Simulation summary

W substituting for Ta (W_Ta) (site 1 of 2) in lithium silver tantalum oxide LiAgTa2O6 (space group R3) (on 1 of 8 sublattice sites) was studied in GGA-PBEsol, where its theoretical largest spacing between adjacent energy levels near the Fermi level equals 1.529 eV and its theoretical highest occupied to lowest unoccupied eigenvalue gap equals 0.000 eV.

Within r²SCAN, the Al3P2As(11-20) surface (space group P3m1) (9.8 Å thick layer) is found to have an IP of 5.8 eV.